Calculated properties

According to GGA-PBEsol, Mn2CoO3 in Immm, #71 has a lattice parameter a of 3.040 Å, a lattice parameter b of 4.287 Å, a c-axis length of 8.922 Å, a density of 6.193 g cm⁻³, a mean nearest-neighbor separation of 2.119 Å and a min. Mn–1NN distance of 2.109 Å.